monoclinic GaLaSe<sub>2</sub> [Cm, monoclinic], at T = 600 K / r²SCAN+rVV10 / frequency below which heat is carried (50%): 41 cm-1 / frequency below which heat is carried (90%): 103 cm-1
monoclinic ClHg<sub>2</sub>P<sub>3</sub> [C2/c, monoclinic], at T = 300 K / DFT (r2SCAN) / frequency below which heat is carried in 100 nm grains (50%): 59 cm-1 / frequency below which heat is carried in 100 nm grains (90%): 262 cm-1
triclinic B<sub>2</sub>FeO<sub>6</sub>Sn [P-1, triclinic] / r²SCAN+U / mean phonon frequency (Fe): 198 cm-1 / mean phonon frequency (Sn): 207 cm-1 / mean phonon frequency (B): 901 cm-1 / mean phonon frequency (O): 525 cm-1
O3-NaScO2 [R-3m] / DFT (r2SCAN) / isochoric specific heat at 298 K: 0.797 J/(g K)
orthorhombic ClIn [Cmcm, orthorhombic] / r²SCAN + SOC / undoped Seebeck coefficient with scattering by density of states (600 K): 17 μV/K / undoped Seebeck coefficient with scattering by density of states (900 K): 51 μV/K
Pd2Sn [Pnma] / DFT (r2SCAN) / rms displacement at 298 K (Pd, a): 0.105 Å / rms displacement at 298 K (Pd, b): 0.104 Å / rms displacement at 298 K (Pd, c): 0.097 Å / rms displacement at 298 K (Sn, a): 0.104 Å / rms displacement at 298 K (Sn, b): 0.091 Å / rms displacement at 298 K (Sn, c): 0.089 Å
Sr(OH)Cl [P63mc] / DFT (r2SCAN) / computed band gap: 5.71 eV
KDyC₂O₆ [C2/c, No. 15] / DFT (r2SCAN) / volume: 12.9 Å³ per atom